DFT results

| Formula | Case | Method | Remark | Quadrupole coupling C_Q of ¹⁷O [MHz] |
|---|---|---|---|---|
| InGaZnO₄ (amorphous, quench rate = 270 K/ps) | O atom (bonded to 2 In and 2 Ga at 1.88 to 2.35 Å), pristine, quenched model 6 | HSE06 on r2SCAN geometries | such values missed their lab check; a learned potential made the glass | 3.74 |